First-principles data

| Formula | Symmetry | Theory | Result |
|---|---|---|---|
| F6 Li1 Ni1 Tl1 | P4_2nm | r²SCAN+U | electron effective mass in the ab plane 0.69 mₑ; me*[001] 0.67 mₑ |
| CuS3O9 | Cc | DFT-r2SCAN | me*[001] 14 mₑ |
| CsCaTiCl6 | C2 | r²SCAN+U+rVV10 | effective electron mass at 6° to the a* axis 16 mₑ; electron effective mass along b 41 mₑ; effective mass of electrons at an angle of 6° to the crystallographic c axis 42 mₑ |
| H1 Pa1 S5 Sr2 | Cmc2_1 | DFT-r2SCAN | me*[100] 5.4 mₑ; me*[001] 12 mₑ |
| C9H12O5 | P2_1 | r²SCAN+rVV10 | me*[100] 1.8 mₑ; electron effective mass along b 2.2 mₑ |
| Ga6 Ge1 Te10 | C2 | r²SCAN+rVV10 | electron effective mass along b 0.27 mₑ; electron mass 3° off the [10−1] direction 0.43 mₑ; electron mass 23° off the [101] direction 1.3 mₑ |
| Ag2 F6 K1 Rh1 | R-3 | DFT-r2SCAN | electron effective mass in the ab plane 0.60 mₑ; me*[001] 0.63 mₑ |
| Ba4InSbO8 | Cmmm | DFT-r2SCAN | electron effective mass along b 0.42 mₑ; me*[100] 0.43 mₑ; me*[001] 0.43 mₑ |
| C8H6Cl2LiN2O5 | P-1 | r²SCAN+rVV10 | electron effective mass along a direction 9° from [100] 50 mₑ |
| I1 N1 Th1 | P4/nmm | r²SCAN+rVV10 | electron effective mass in the ab plane 0.56 mₑ; me*[001] 6.1 mₑ |
| pseudobrookite-type Ga2TiO5 | - | DFT-r2SCAN | me*[001] 1.1 mₑ; electron effective mass along b 2.1 mₑ; me*[100] 2.4 mₑ |
| Ac1 Br6 Cs1 In2 | R3 | r²SCAN+rVV10 | electron effective mass in the ab plane 1.3 mₑ; me*[001] 1.2 mₑ |
| C20H15FN2O2 | P-1 | r²SCAN+rVV10 | electron effective mass me* at 15° from the (001) normal 9.9 mₑ; electron effective mass along a direction 13° from [100] 16 mₑ |
| Co1 Cr2 S1 Se3 | Cm | DFT-r2SCAN | electron effective mass along b 3.1 mₑ; me*[100] 9.3 mₑ |
| Co1 Fe4 O8 Zn1 | R3m | r²SCAN+U | electron effective mass in the ab plane 2.2 mₑ; me*[001] 12 mₑ |
| As2 La2 O2 Pd1 Ti1 | P-4m2 | DFT-r2SCAN | electron effective mass in the ab plane 2.5 mₑ; me*[001] 42 mₑ |